First-principles data

We ran HISS on interstitial O in amorphous In-Zn oxide (In:Zn = 2:1) (at a site where it rests at charge 0 as a peroxide ion, with O bonded to In at 2.17 Å, In at 2.18 Å, and O bonded to In at 2.14 Å, In at 2.26 Å) (remark: a learned potential made the glass; not checked against measurements, and a related check on crystals missed; one site in one model) and found that its (0/-2) defect level below the bottom of the conduction band is 1.06 eV and its (0/-2) defect level above the top of the valence band is 1.81 eV. When substitutional F at the O site in a-InGaZnO with In:Ga:Zn = 2:2:1 (O site, original bond lengths 1.86 Å (Ga), 2.09 Å (In), 2.23 Å (In)) is calculated with HSE06 (remark: a learned potential made the glass; not checked against measurements; one site in one model), the (+1/-1) defect level below the bottom of the conduction band is -0.69 eV. We ran DD-PBE0 on N_O in a-InGaZnO₄ (cooling rate 270 K/ps) (O site, d(O–Zn) = 1.87, 1.98 Å and d(O–In) = 2.08, 2.22 Å in the pristine structure) (remark: a learned potential made the glass; not checked against measurements, and a related check on crystals missed; one site in one model; includes a lasting rearrangement of the glass) and found that its (+1/-1) defect level below the bottom of the conduction band is 1.14 eV and its (+1/-1) defect level above the top of the valence band is 2.15 eV. We ran HSE06 (relaxed in HSE06) on substitutional Cl at the O site in a-InGaZnO with In:Ga:Zn = 2:1:1 (O site, d(Ga–O) = 1.83, 1.84 Å and d(Zn–O) = 2.03 Å in the defect-free cell) (remark: a learned potential made the glass; not checked against measurements; one site in one model) and found that its (+1/-1) defect level below the bottom of the conduction band is -0.79 eV. We ran HSE06 on one F atom replacing one O atom in amorphous In-Zn oxide (In:Zn atomic ratio 1:1) (on the site of a host O formerly bound to In (2.10 Å), In (2.14 Å), In (2.17 Å) and In (2.18 Å)) (remark: a learned potential made the glass; not checked against measurements; one site in one model) and found that its (+1/-1) defect level below the bottom of the conduction band is -1.24 eV. We ran r2SCAN on an interstitial O₂ molecule in 1:2:1 amorphous In-Ga-Zn oxide (ratio In:Ga:Zn) (next to a cavity, relaxed structure at charge 0: triplet O₂ bound to Zn through one O at 2.37 Å, second O not metal-bound) (remark: a learned potential made the glass; not checked against measurements, and a related check on crystals missed; one site in one model; includes a lasting rearrangement of the glass) and found that its (0/-2) defect level below the bottom of the conduction band is 0.52 eV, its (0/-1) defect level below the bottom of the conduction band is 0.65 eV and its (-1/-2) defect level below the bottom of the conduction band is 0.39 eV. We ran HSE06 (relaxed in HSE06) on an interstitial O₂ molecule in 3:1:2 amorphous In-Ga-Zn oxide (ratio In:Ga:Zn) (at a site beside a void where it rests at charge 0 as a triplet O2 molecule, with O bonded to Zn at 2.48 Å, and O bonded to In at 2.46 Å) (remark: a learned potential made the glass; not checked against measurements, and a related check on crystals missed; one site in one model) and found that its (0/-2) defect level below the bottom of the conduction band is 0.74 eV. When V_O defect in amorphous In₂O₃ (site-averaged) is calculated with HISS (remark: a learned potential made the glass; not checked against measurements; leaves out sites that trap nothing, so probably too deep for the whole film; some of its traps are shallow in r2SCAN, and may ionise in a larger cell), the (+2/0) defect level below the bottom of the conduction band is -0.29 eV, the CTL (+2/0) depth from the CBM, including any downhill hop at each charge is -0.53 eV and the thermodynamic +2/0 transition level measured down from the CBM, both charges on a single site is -0.18 eV. When an interstitial O₂ molecule in 3:1:1 amorphous In-Ga-Zn oxide (ratio In:Ga:Zn) (at the edge of a void, where it stays an S = 1 O₂ molecule at net charge 0, neither O attached to a metal atom) is calculated with r2SCAN (remark: a learned potential made the glass; not checked against measurements, and a related check on crystals missed; one site in one model; in a larger cell the conduction band may take its electrons), the (0/-1) defect level below the bottom of the conduction band is -0.10 eV and the (-1/-2) defect level below the bottom of the conduction band is -0.07 eV. We ran HISS on O interstitial in amorphous In-Ga-Zn-O (In:Ga:Zn = 2:1:2) (at a site where it rests at charge 0 as a peroxide ion, with O bonded to Zn at 1.99 Å, Zn at 2.05 Å, and O bonded to Ga at 2.10 Å, In at 2.24 Å, Zn at 2.25 Å) (remark: a learned potential made the glass; not checked against measurements, and a related check on crystals missed; a single hole may be bound too weakly; one site in one model) and found that its (0/-1) defect level below the bottom of the conduction band is 0.30 eV, its (-1/-2) defect level below the bottom of the conduction band is 1.78 eV, its (0/-1) defect level above the top of the valence band is 2.83 eV and its (-1/-2) defect level above the top of the valence band is 1.36 eV. When N on O's site in amorphous In-Ga-Zn oxide (In:Ga:Zn = 10:1:1) (at an O site originally bonded to In at 2.15 Å, In at 2.15 Å, In at 2.21 Å, In at 2.21 Å) is calculated with HSE06 (relaxed in HSE06) (remark: a learned potential made the glass; not checked against measurements, and a related check on crystals missed; the RPA puts such levels lower in energy; one site in one model), the (+1/-1) defect level below the bottom of the conduction band is 1.03 eV. We ran DD-PBE0 on an O vacancy in amorphous In-Ga-Zn oxide (In:Ga:Zn = 1:1:4) (mean over sites) (remark: a learned potential made the glass; not checked against measurements; some of its traps are shallow in r2SCAN, and may ionise in a larger cell) and found that its (+2/0) defect level below the bottom of the conduction band is 0.36 eV, its CTL (+2/0) depth from the CBM, including any downhill hop at each charge is 0.23 eV and its thermodynamic +2/0 transition level measured down from the CBM, both charges on a single site is 0.56 eV. We ran r2SCAN on O interstitial in amorphous In-Ga-Zn-O (In:Ga:Zn = 1:3:2) (site relaxing to a peroxide at q = 0, with O–Ga = 1.87 Å and O–Zn = 2.07 Å on one O, O–In = 2.19 and 2.25 Å on the other) (remark: a learned potential made the glass; not checked against measurements, and a related check on crystals missed; a single hole may be bound too weakly; one site in one model) and found that its (0/-1) defect level below the bottom of the conduction band is 1.03 eV, its (-1/-2) defect level below the bottom of the conduction band is 1.29 eV, its (0/-1) defect level above the top of the valence band is 0.59 eV and its (-1/-2) defect level above the top of the valence band is 0.33 eV. We ran DD-PBE0 on H interstitial in amorphous In-Ga-Zn-O (In:Ga:Zn = 4:1:1) (sample #5, 174 atoms) (remark: a learned potential made the glass; not checked against measurements; corrected for the glass's own relaxation) and found that its E_c − E(+1/-1) between the ground-state sites of the two charge states (q = -1: hydride only) is -0.59 eV and its depth of the thermodynamic transition level ε(+1/-1) below the CBM, using the most stable site for each charge is -0.50 eV. When substitutional N at the O site in a-InGaZnO with In:Ga:Zn = 2:1:3 (oxygen position formerly bound to one zinc atom at 2.16 Å and three indium atoms at 2.05, 2.28 and 2.29 Å) is calculated with DD-PBE0 (remark: a learned potential made the glass; not checked against measurements, and a related check on crystals missed; a single hole may be bound too weakly; one site in one model), the (+1/0) defect level below the bottom of the conduction band is 0.69 eV, the (0/-1) defect level below the bottom of the conduction band is 0.98 eV, the (+1/0) defect level above the top of the valence band is 2.21 eV and the (0/-1) defect level above the top of the valence band is 1.91 eV. When substitutional F at the O site in a-InGaZnO with In:Ga:Zn = 1:4:1 (oxygen position formerly bound to gallium (1.82 Å), zinc (1.96 Å) and indium (2.08 Å)) is calculated with r2SCAN (remark: a learned potential made the glass; not checked against measurements; one site in one model), the (+1/-1) defect level below the bottom of the conduction band is -0.50 eV. When V_O in amorphous In-Ga-Zn-O (In:Ga:Zn = 5:1:6 at. ratio) (site-averaged) is calculated with HSE06 (relaxed in HSE06) (remark: a learned potential made the glass; not checked against measurements; the RPA puts such levels lower in energy; leaves out sites that trap nothing, so probably too deep for the whole film; some of its traps are shallow in r2SCAN, and may ionise in a larger cell), the (+2/0) defect level below the bottom of the conduction band is -0.18 eV, the CTL (+2/0) depth from the CBM, including any downhill hop at each charge is -0.38 eV and the thermodynamic +2/0 transition level measured down from the CBM, both charges on a single site is -0.08 eV. We ran DD-PBE0 on V_O in amorphous In-Ga-Zn-O (In:Ga:Zn = 1:1:2 at. ratio) (sample #3, 162 atoms) (remark: a learned potential made the glass; not checked against measurements) and found that its depth of the thermodynamic transition level ε(+2/0) below the CBM, using the most stable site for each charge is 0.15 eV. We ran HSE06 on one F atom replacing one O atom in amorphous Ga-Zn oxide (Ga:Zn atomic ratio 1:1) (O site, d(Ga–O) = 1.84, 1.89 Å and d(Zn–O) = 1.91 Å in the defect-free cell) (remark: a learned potential made the glass; not checked against measurements; one site in one model; includes a lasting rearrangement of the glass) and found that its (+1/-1) defect level below the bottom of the conduction band is -0.07 eV. When O_i in a-In-Ga-O (In:Ga = 1:1) (site relaxing to an O–O peroxide dimer in the 0 charge state, with neighbors Ga at 1.91 Å and In at 2.34 Å on one end, two In at 2.13 and 2.28 Å on the other) is calculated with r2SCAN (remark: a learned potential made the glass; not checked against measurements, and a related check on crystals missed; a single hole may be bound too weakly; one site in one model; includes a lasting rearrangement of the glass), the (0/-1) defect level below the bottom of the conduction band is 1.01 eV, the (-1/-2) defect level below the bottom of the conduction band is 1.07 eV, the (0/-1) defect level above the top of the valence band is 0.74 eV and the (-1/-2) defect level above the top of the valence band is 0.68 eV. When self-trapped holes (a peroxide at charge +2) in amorphous In-Ga oxide (In:Ga = 2:1) (on atoms within a few Å of an O site at the top of the valence band, originally bonded to Ga at 1.88 Å, In at 2.09 Å, In at 2.55 Å) is calculated with DD-PBE0 (remark: a learned potential made the glass; not checked against measurements, and a related check on crystals missed; a single hole may be bound too weakly; one site in one model), the (+2/+1) defect level below the bottom of the conduction band is 1.12 eV, the (+1/0) defect level below the bottom of the conduction band is 1.85 eV, the (+2/+1) defect level above the top of the valence band is 1.98 eV and the (+1/0) defect level above the top of the valence band is 1.26 eV. When an O vacancy in amorphous In-Ga-Zn oxide (In:Ga:Zn = 5:1:3) (168-atom sample no. 2) is calculated with HSE06 (relaxed in HSE06) (remark: a learned potential made the glass; not checked against measurements; the RPA puts such levels lower in energy), the depth of the thermodynamic transition level ε(+2/0) below the CBM, using the most stable site for each charge is -0.42 eV. We ran r2SCAN on Cl on O's site in amorphous Ga-Zn oxide (Ga:Zn = 5:1) (at an O site originally bonded to Ga at 1.90 Å, Ga at 1.92 Å, Zn at 2.01 Å, Zn at 2.12 Å) (remark: a learned potential made the glass; not checked against measurements; one site in one model) and found that its (+1/-1) defect level below the bottom of the conduction band is -0.40 eV. We ran r2SCAN on H_i in a-Ga-Zn-O (Ga:Zn = 1:2) (site-averaged) (remark: a learned potential made the glass; not checked against measurements; the RPA puts such levels lower in energy) and found that its thermodynamic transition level (+1/-1) below E_C (only the hydride considered at q = -1) is -0.65 eV. When an O vacancy occupied by two H in amorphous In-Ga oxide with In:Ga = 1:2 (site-averaged) is calculated with HSE06 (relaxed in HSE06) (remark: a learned potential made the glass; not checked against measurements; the RPA puts such levels lower in energy), the (+2/0) defect level below the bottom of the conduction band is -0.35 eV and the CTL (+2/0) depth from the CBM, including any downhill hop at each charge is -0.30 eV. We ran DD-PBE0 on substitutional Cl at the O site in a-InGaZnO with In:Ga:Zn = 3:2:1 (oxygen position formerly bound to gallium (1.82 Å), zinc (1.88 Å) and indium (2.14 Å)) (remark: a learned potential made the glass; not checked against measurements; one site in one model) and found that its (+1/-1) defect level below the bottom of the conduction band is -0.64 eV. We ran HISS on V_O in amorphous In-Ga-Zn-O (In:Ga:Zn = 1:3:6 at. ratio) (sample #7, 154 atoms) (remark: a learned potential made the glass; not checked against measurements) and found that its depth of the thermodynamic transition level ε(+2/0) below the CBM, using the most stable site for each charge is 0.49 eV. When O_i in a-In-Ga-O (In:Ga = 1:5) (peroxide configuration when the defect charge is 0, one O coordinated by two Ga (1.95, 1.98 Å), the other by Ga (1.92 Å) and In (2.58 Å)) is calculated with r2SCAN (remark: a learned potential made the glass; not checked against measurements, and a related check on crystals missed; a single hole may be bound too weakly; one site in one model), the (0/-1) defect level below the bottom of the conduction band is 1.36 eV, the (-1/-2) defect level below the bottom of the conduction band is 1.38 eV, the (0/-1) defect level above the top of the valence band is 0.68 eV and the (-1/-2) defect level above the top of the valence band is 0.66 eV.